Simulation summary

compound, space group, system, method, computed band gap [eV]
Cs2PdH4(100), P4_2/mnm, 6.1 Å film, HSE, 4.0